{"formula": "ScGaO3", "sg": "R-3, #148", "xc": "optB86b-vdW", "theoretical lowest direct bandgap [eV]": 4.431}
{"formula": "Zn6Hg2S7Se", "sg": "P3m1, #156", "case": "(11-20) in-plane biaxial strain of +1%", "xc": "HSE06@PBE", "theoretical bandgap energy [eV]": 1.59}
{"formula": "MgZn3Se4", "sg": "Cm", "xc": "MACE-MPA-0 (machine-learned potential)", "remark": "without LO-TO splitting", "highest phonon wavenumber at q = 0 (without LO–TO splitting) [cm-1]": 278}
{"formula": "NbTi", "sg": "Pmm2, #25", "xc": "GGA-PBE", "density of states within about 0.2 eV of the Fermi energy [states/eV per atom]": 1.372}